Simulation summary

At the r2SCAN level, ordered Mg$_{0.2}$Cd$_{0.8}$Te (#119) shows a theoretical direct gap E$_g$,dir of 1.552 eV.
According to PET-MAD-S 1.6 (machine-learned potential), CuPt-ordered In$_{0.5}$Ga$_{0.5}$Sb has an energy relative to the ordered P$\bar{4}$m2 structure of 4.410 meV/atom.
At the PBE level, hafnium(IV) selenide (HfSe$_2$) (#14) shows a volumetric mass density of 7.858 g cm⁻³, a mean nearest-neighbour (NN) spacing of 2.669 Å, a cell length a of 6.424 Å, a cell length b of 6.694 Å, a unit-cell edge length c of 6.696 Å and a conventional unit-cell parameter β of 99.01 °. As measured, HfSe2 (P-3m1) has a density of 7.46 g/cm³.
According to PBE+U, AlGdB$_4$ (#65) has a largest atomic spin magnetic moment of 6.870 Bohr magnetons.
According to PBEsol, ordered Sn$_{1.5}$Si$_{0.5}$C$_3$ (#160) has a mean density of states in a window of roughly ±0.2 eV centred on E$_F$ of 0.186 states/eV per atom.
According to LDA, NiCo$_2$VSi$_2$ (#11) has a mean density of states in a window of roughly ±0.4 eV centred on E$_F$ of 0.877 states/eV per atom.
At the HSE06 level, ordered HgS$_{0.5}$Se$_{0.5}$ (#156) ((0001)-plane biaxial strain: -1.2%) shows a theoretical electronic band gap of 0.00 eV.
At the PBE+D3(BJ) level, Pt$_3$TeSe$_5$ (#8) ((010)-plane biaxial strain: +0.8%) shows a cell length a of 11.86 Å, a cell length b of 3.807 Å, a unit-cell edge length c of 8.267 Å, a volumetric mass density of 9.859 g cm⁻³, a mean nearest-neighbour (NN) spacing of 2.549 Å and a shortest Te nearest-neighbour distance of 2.639 Å.
According to SevenNet-0 (machine-learned potential), InScAl2N4 (P-42m) has a C44 of 93.36 GPa, a ν$_{VRH}$ of 0.316, a longitudinal sound velocity v$_l$ (polycrystalline) of 7.743 km s⁻¹, a transverse sound velocity v$_t$ of the polycrystalline aggregate of 4.019 km s⁻¹ and an elastic Debye temperature θ$_D$ of 571.7 K.
According to PW91, a 2D sheet of gallium monosulfide (GaS) has a theoretical direct gap E$_g$,dir of 2.751 eV.
According to PBE, Sn2GeSi3N8 (Pm) (-1.2% uniaxial strain along [001]) (remark: doubtful) has a hole conductivity effective mass (directional harmonic mean) of 1.674 m₀.
At the MACE-MPA-0 (machine-learned potential) level, AlAgCs$_2$F$_6$ (#225) (remark: without LO-TO splitting) shows a highest Γ-point phonon frequency of 491 cm^-1.